First-principles data

[r²SCAN] Sn3O2F2 [Cmc21]: G-modulus = 13 GPa, Young's modulus E = 31 GPa
[r²SCAN] As7 Na1 Ni3 Zr6 [P-6m2]: G-modulus = 48 GPa, Young's modulus E = 124 GPa
[r²SCAN] Cr4 La7 O24 Ru4 Sr1 [P1]: G-modulus = 77 GPa, Young's modulus E = 204 GPa
[r²SCAN] Ba4 Hf1 O12 Sc1 Ta2 [R-3m]: G-modulus = 99 GPa, Young's modulus E = 249 GPa
[PBEsol] Nb14BeAl6C7 [P63/m]: G-modulus = 120 GPa, Young's modulus E = 296 GPa
[r2SCAN+rVV10] Ga2GeS [I-42d]: G-modulus = 39 GPa, Young's modulus E = 97 GPa
[r²SCAN] InAl4N5 [Cmc21]: G-modulus = 113 GPa, Young's modulus E = 283 GPa
[r²SCAN] Al6 Be2 Cs1 O18 Sc1 V2 [R-3m]: G-modulus = 49 GPa, Young's modulus E = 116 GPa
[r²SCAN] Co1 Cu1 Li4 Ni2 Sn4 [P21/m]: G-modulus = 38 GPa, Young's modulus E = 96 GPa
[PBEsol] B3 O6 Sn1 [Pa-3]: G-modulus = 7 GPa, Young's modulus E = 14 GPa
[r²SCAN] Cr3Se4 [Fd-3m]: G-modulus = 19 GPa, Young's modulus E = 52 GPa
[r²SCAN] C1 Ga2 Mo2 [P63/mmc]: G-modulus = 94 GPa, Young's modulus E = 237 GPa
[r²SCAN] Ni1 Ru1 Tc2 [Cmcm]: G-modulus = 155 GPa, Young's modulus E = 400 GPa
[r2SCAN+rVV10] MgTe (magnesium telluride) [P4/nmm]: G-modulus = 12 GPa, Young's modulus E = 28 GPa
[r²SCAN] Ta2Mn2Co3NiSb4 [C2]: G-modulus = 74 GPa, Young's modulus E = 189 GPa
[r2SCAN+rVV10] GaCl3 [P-31m]: G-modulus = 11 GPa, Young's modulus E = 27 GPa
[r²SCAN] Fe3 Mg2 Ni9 P7 [P-6]: G-modulus = 61 GPa, Young's modulus E = 163 GPa
[r²SCAN] BiSc3(BO3)4 [R-3]: G-modulus = 73 GPa, Young's modulus E = 191 GPa
[r2SCAN+U] Co2 O6 Te1 [P-31m]: G-modulus = 160 GPa, Young's modulus E = 397 GPa
[r²SCAN] Pt1 Sr2 [Pnma]: G-modulus = 11 GPa, Young's modulus E = 29 GPa
[r²SCAN] Ca1 Ge1 Ti1 [P4/nmm]: G-modulus = 38 GPa, Young's modulus E = 94 GPa
[r²SCAN] Ni4 Sn3 [Pm]: G-modulus = 68 GPa, Young's modulus E = 176 GPa
[r²SCAN] Ba2 Cr1 S4 [I4/mmm]: G-modulus = 25 GPa, Young's modulus E = 64 GPa
[r2SCAN+rVV10] CH3NH3InGe2Cl6 [P1]: G-modulus = 6 GPa, Young's modulus E = 15 GPa